Simulation summary

According to rev-vdW-DF2, Nb(N(CH3)2)3 on Si-terminated NbSi2(10-12) has a shortest bond from adsorbate Nb to surface Si of 2.54 Å, a shortest bond from adsorbate Nb to surface Nb of 3.22 Å, a shortest bond from adsorbate N to surface Si of 1.82 Å, a longest Nb-N bond length within the adsorbate of 2.58 Å and a longest C-N bond length within the adsorbate of 1.48 Å.